Simulation summary

| Formula | Symmetry | Case | Method | Remark | Result | experimental value |
|---|---|---|---|---|---|---|
| Bi2CaMg3N6 | P1, triclinic | - | GGA-PBEsol | doubtful | hole mass (harmonic mean over directions) 2.764 m_e | - |
| CaHfO3 | R-3 | - | r2SCAN+D3(BJ) | without LO-TO splitting | top optical phonon 671 cm-1 | - |
| BiCdFSr | P4/nmm, tetragonal | -1% uniaxial strain along [110] | GGA-PBEsol | - | volume 24 Å³/atom | - |
| Ca2O6ScTa | R-3, rhombohedral | - | SevenNet-0 (machine-learned potential) | - | bulk modulus 147 GPa | - |
| AsBiPSbTi4 | P2/m, monoclinic | -3% biaxial strain in the (001) plane | MACE-MPA-0 (machine-learned potential) | without LO-TO splitting | top optical phonon 410 cm-1 | - |
| CoPdSi | P4/nmm | - | GGA-PBEsol | - | density of states within about 0.4 eV of the Fermi level 0.861 states/eV per atom | - |
| Ge2Pd3Pt3Si | Amm2, orthorhombic | - | HSE06 hybrid DFT | - | density of states within about 0.2 eV of the Fermi level 0.196 states/eV per atom | - |
| AlI3Na2 | Immm, orthorhombic | - | r2SCAN meta-GGA | doubtful | mean electron mass 0.32 m_e | - |
| SrPdO3 | C2/m | -1% biaxial strain in the (010) plane | PET-OMAD-S (machine-learned potential) | - | volume 13 Å³/atom | - |
| H2OSn2 | C2/m, monoclinic | - | rVV10 | - | energy of formation -0.4 eV/atom | - |
| AgCuSi2Y | I-4m2, tetragonal | - | GGA-PBEsol | - | resistivity times mean free path, ρλ (in the basal plane) 19.78 10⁻¹⁶ Ω m²; resistivity times mean free path, ρλ (along c) 20.38 10⁻¹⁶ Ω m²; Poisson's ratio (Hill average) 0.261; longitudinal speed of sound in a polycrystal 5.770 km/s; transverse speed of sound in a polycrystal 3.281 km/s; elastic Debye temperature 425.7 K | - |
| Bi2O6PbSn | R-3, rhombohedral | - | GGA-PBEsol | - | long-wavelength refractive index (mean over directions) 2.449 | - |
| Fe2P-type Pd2Si | - | - | SevenNet-0 (machine-learned potential) | without LO-TO splitting | top optical phonon 324 cm-1 | - |
| Al3MoRu4 | P4/mmm, tetragonal | - | MS0 | - | theoretical band gap 0.0 eV | - |
| Li2MgZnN2 | R3m | - | BEEF-vdW | - | shear modulus (Hill average) 79.41 GPa; Young's modulus (Hill average) 189.7 GPa; elastic constant C11 204.6 GPa; elastic constant C12 45.31 GPa; elastic constant C13 60.76 GPa | - |
| IrMg3Sc4 | P4/mmm, tetragonal | - | r2SCAN+rVV10 | doubtful: the average over energy may be far from the value at the Fermi level itself, and can even change the other way | density of states within about 0.2 eV of the Fermi level 0.718 states/eV per atom | - |
| Ir3Os | Cmmm, orthorhombic | - | GGA-PBEsol | - | phonon-limited resistivity at 300 K 7 μΩ cm | - |
| ordered In0.25Al0.75Sb0.25As0.75 | P3m1, trigonal | - | HSE06 hybrid DFT | - | theoretical smallest direct gap 1.066 eV; hole mass (harmonic mean over directions) 0.243 m_e | - |
| B2BaMgO5 | C2, monoclinic | - | SCAN+rVV10 | - | energy of formation -3.0 eV/atom | - |
| ordered Sc0.2In0.6Ga0.2N | R3m, rhombohedral | -1.5% biaxial strain in the (0001) plane | GGA-PBEsol | - | theoretical smallest direct gap 0.474 eV | - |
| Co6MnSn3Zr2 | Immm, orthorhombic | - | PET-OMat-S (machine-learned potential) | without LO-TO splitting | top optical phonon 236 cm-1 | - |
| pyrargyrite (Ag3S3Sb) | R3c, rhombohedral | - | LAK | doubtful: it includes the strain energy of another functional's geometry | energy of formation -0.3 eV/atom | formation enthalpy = -141 kJ/mol (298 K, EMF) |
| Na6S2Se | I4/mmm, tetragonal | - | HISS | - | theoretical band gap 3.7 eV | - |
| Y3Al | Pm-3m | - | AM05 | - | density of states within about 0.2 eV of the Fermi level 1.194 states/eV per atom; mean Fermi velocity 3.040 10⁵ m/s | - |